Calculated properties

| Formula | Case | Theory | Remark | QCC C_Q for Zn-67 [MHz] |
|---|---|---|---|---|
| amorphous InGaZnO4 of low density (5.53 g/cm³) | Zn atom (bonded to 5 O; 3.65 Å from the defect) at an O vacancy holding one H (charge +1; as H on metal; the missing O was bonded to 3 In and 1 Zn; nearest metals In at 1.8 Å, In at 2.5 Å, In at 2.8 Å, In at 2.9 Å and Zn at 3.0 Å) | HSE06 on r2SCAN geometries | such values missed their lab check; a learned potential made the glass | -5.0 |